DFT results

The band of the Si-O stretch of O bonded to Hf and Si (mixed with the Hf-O stretch of O bonded to Hf and Si; motion of the slab's own bonds; one mode per cell) at the reacting site after the step O-HfCl3* + HCOOH → O-HfCl2(O2CH)* + HCl (earlier: HfCl4 binds at O-H and loses Cl as HCl) on (101) surface of α-cristobalite SiO2 with 4.9 Q³ silanols/nm² (1.6 nm² cell) was studied in PBEsol (remark: such values missed their lab check in r2SCAN+rVV10; another conformer than in r2SCAN+rVV10; the product may have lower forms), where its harm. freq. equals 1010 cm-1.